First-principles data

[r2SCAN] amorphous InGaZnO4, In atom (neighbours O at 2.04, 2.11 and 2.12 Å; H at 1.71 Å; nearest metal In at 3.23 Å; 1.71 Å from the defect) at an O vacancy holding one H (charge -1; as H on metal; the missing O was bonded to 3 In and 1 Zn; nearest metals Zn at 1.6 Å, In at 1.9 Å, In at 2.4 Å, In at 2.4 Å and Ga at 3.5 Å) (remark: not checked against measurements; a learned potential made the glass; metals trap two of the electrons, and in HSE06 such forms are almost never as stable as charge +1; without the cell's charged background, about 0.2 eV higher per unit of positive charge; with the core hole its sign may differ): initial-state contribution to the In 1s binding energy shift from the average over In atoms in the defect-free film = 0.32 eV, initial-state In 1s core-level binding energy shift relative to the same atom in the defect-free structure = -0.11 eV